Simulation summary

| Crystal | Symmetry | Case | Method | Remark | Mean radial displacement of the defect's first coordination shell (positive outward) [angstrom] | Largest host-atom relaxation distance [angstrom] |
|---|---|---|---|---|---|---|
| tetragonal Al<sub>2</sub>MoW | #99 | neutral tungsten vacancy, 32-atom cell | r²SCAN | - | -0.029 | 0.137 |
| rhombohedral La<sub>3</sub>SeO<sub>3</sub> | #148 | neutral oxygen vacancy, 28-atom cell | r²SCAN | - | 0.097 | 0.126 |
| orthorhombic V<sub>2</sub>O<sub>5</sub> (vanadium(V) oxide) | #43 | neutral oxygen vacancy (site 2 of 3), 28-atom cell | r²SCAN | - | -0.226 | 0.511 |
| hexagonal Co<sub>3</sub>Ti<sub>5</sub> | #193 | neutral cobalt vacancy, 32-atom cell | r²SCAN | - | 0.000 | 0.325 |
| Mg2GdNi9 | R-3m | neutral Ni vacancy (site 3 of 3), 36-atom cell | GGA-PBEsol | - | -0.027 | 0.048 |
| hexagonal Zn<sub>6</sub>TaTi<sub>2</sub> | #191 | neutral titanium vacancy, 27-atom cell | r²SCAN | - | -0.004 | 0.077 |
| TaNbWSi6 | Fmm2 | neutral W-on-Si antisite (next to 1 Nb, 5 Si, 3 Ta and 1 W), 27-atom cell | r²SCAN | - | 0.023 | 0.143 |
| rhombohedral Ca<sub>3</sub>UO<sub>6</sub> (tricalcium uranate) | #148 | neutral uranium vacancy (site 1 of 2), 40-atom cell | GGA-PBEsol | - | -0.232 | 0.624 |
| Ba6Pt2Au | P-31m | neutral Ba vacancy, 27-atom cell | r²SCAN | - | 0.077 | 0.165 |
| tetragonal Sn<sub>3</sub>PdBa | #107 | neutral palladium on the tin site (8-fold site), 25-atom cell | r²SCAN | - | 0.050 | 0.195 |
| tetragonal AlPtW | #119 | neutral tungsten vacancy (next to 6 Al, 4 Pt and 2 W), 24-atom cell | r²SCAN | - | -0.043 | 0.405 |
| monoclinic TlLa<sub>2</sub>NaTe<sub>4</sub> | #10 | neutral thallium vacancy, 32-atom cell | r²SCAN | - | 0.005 | 0.070 |
| CrVO4-type PVO4 | Cmcm | neutral V vacancy, 36-atom cell | r²SCAN | not the ground state | 0.273 | 0.444 |
| monoclinic TlYP<sub>2</sub>Se<sub>6</sub> | #4 | neutral selenium vacancy (site 2 of 6), 40-atom cell | r²SCAN | - | -0.366 | 0.374 |
| tetragonal MnRbAs | #129 | neutral arsenic on the manganese site, 24-atom cell | GGA-PBEsol | - | 0.192 | 0.203 |
| orthorhombic Sc<sub>6</sub>YN<sub>7</sub> | #71 | neutral scandium vacancy (site 2 of 3), 28-atom cell | r²SCAN | - | 0.143 | 0.155 |
| Pd2CuSn | Pmmm | neutral Cu vacancy (next to 8 Pd and 4 Sn), 32-atom cell | r²SCAN | - | -0.011 | 0.129 |
| MgAg2TeSe4 | Imma | neutral Se-on-Ag antisite (site 1 of 2), 32-atom cell | r²SCAN | - | -0.023 | 0.068 |
| Ti2NbSi2 | P4/mbm | neutral Si vacancy, 30-atom cell | r²SCAN | - | 0.000 | 0.048 |
| monoclinic ZrBaSiO<sub>5</sub> | #15 | neutral oxygen vacancy (site 2 of 3), 32-atom cell | HSE | - | -0.096 | 0.175 |
| BaAgF5 | P-1 | neutral F vacancy (site 2 of 5), 28-atom cell | r²SCAN | - | 0.045 | 0.265 |
| rhombohedral In<sub>4</sub>SnMnS<sub>8</sub> | #160 | neutral indium vacancy (6-fold site), 28-atom cell | GGA-PBEsol | not the ground state | -0.088 | 0.333 |
| hexagonal Ni<sub>6</sub>HfSi<sub>4</sub> | #187 | neutral nickel vacancy (12-fold site), 33-atom cell | r²SCAN | - | -0.043 | 0.155 |
| cubic AlLiK<sub>2</sub>H<sub>6</sub> | #225 | neutral potassium vacancy, 40-atom cell | r²SCAN | - | 0.036 | 0.173 |